First-principles data

[r²SCAN] Cu2HgSiSSe3 (Cm): mean distance from the Hg site to its 4 nearest neighbours = 2.667 Å